formula; symmetry; theory; volume per atom [A^3/atom]
hafnium zirconium titanium nitride Hf2ZrTiN4; Cmmm; GGA-PBE; 11.4
Pt2CuAl; P4/mmm; GGA-PBEsol; 13.6